compound	system	theory	smallest Sc-Mo spacing around the Sc solute [Å]	Bader charge of solute Sc [e]	Voronoi volume of the Sc solute [Å3]
Sc at the Σ5 (210)/[001] symmetric tilt GB in body-centred cubic Mo	optimal segregation site, A = 0.89 nm² per solute atom	DFT (r2SCAN)	2.84	1.47	19.2